Calculated properties

MgAg (R-3m) was studied in DFT (PBEsol), where its stiffness matrix element C13 equals 39.96 GPa, its stiffness matrix element C33 equals 142.1 GPa, its stiffness matrix element C44 equals 24.84 GPa, its Poisson's ratio (Voigt–Reuss–Hill average) equals 0.360, its polycrystalline longitudinal sound velocity equals 4.029 km/s and its vt (polycrystal) equals 1.886 km/s. Within r2SCAN+D3(BJ)-ATM, TiAgAl2 (P4/mmm) is found to have a stiffness matrix element C13 of 105.0 GPa, a stiffness matrix element C33 of 141.6 GPa, a stiffness matrix element C44 of 86.69 GPa, a Poisson's ratio (Voigt–Reuss–Hill average) of 0.298, a polycrystalline longitudinal sound velocity of 5.982 km/s and a vt (polycrystal) of 3.210 km/s. AgCuClBr (P3m1) was studied in DFT (PBEsol), where its stiffness matrix element C13 equals 41.04 GPa, its stiffness matrix element C33 equals 73.73 GPa and its stiffness matrix element C44 equals 5.55 GPa. Within DFT (PBEsol), ScAlO3 (R3c) is found to have a stiffness matrix element C13 of 100.5 GPa, a stiffness matrix element C33 of 255.2 GPa, a stiffness matrix element C44 of 103.6 GPa and a Poisson's ratio (Voigt–Reuss–Hill average) of 0.271. Within DFT (LDA), ScCdInO4 (R3m) is found to have a stiffness matrix element C13 of 106.8 GPa, a stiffness matrix element C33 of 253.8 GPa and a stiffness matrix element C44 of 26.70 GPa. ScSbSeTe2 (R3m) was studied in DFT (LDA), where its stiffness matrix element C13 equals 21.50 GPa, its stiffness matrix element C33 equals 57.54 GPa, its stiffness matrix element C44 equals 24.91 GPa and its Poisson's ratio (Voigt–Reuss–Hill average) equals 0.243. Within DFT (PBE), ScInAl2N4 (R-3m) is found to have a stiffness matrix element C13 of 82.73 GPa, a stiffness matrix element C33 of 468.7 GPa, a stiffness matrix element C44 of 122.0 GPa, a Poisson's ratio (Voigt–Reuss–Hill average) of 0.234, a polycrystalline longitudinal sound velocity of 8.483 km/s and a vt (polycrystal) of 5.001 km/s. MgInAlO4 (R3m) was studied in DFT (PBEsol), where its stiffness matrix element C13 equals 115.3 GPa, its stiffness matrix element C33 equals 268.0 GPa, its stiffness matrix element C44 equals 69.84 GPa, its Poisson's ratio (Voigt–Reuss–Hill average) equals 0.322, its polycrystalline longitudinal sound velocity equals 7.262 km/s and its vt (polycrystal) equals 3.717 km/s.